[rev-vdW-DF2] Ti₂Pt₆CuAg₃ [Cm] (remark: doubtful: it includes the strain energy of another functional's geometry): energy of mixing from TiPt3Ag2 and TiPt3Cu2 in the Cmmm structure = 13.59 meV/atom